The point defect F_O (next to 1 Ti) in barium zirconium titanium oxide (Ba3ZrTi2O9) in Amm2, No. 38 (1 in 18) was studied in DFT (PBEsol) (remark: doubtful), where its substitutional energy equals -0.3 eV.

ordered Cd0.6Hg0.4Se (11-20) in R3m, No. 160 (4.3 Å film) was studied in AM05, where its ionization potential (IP) equals 5.4 eV.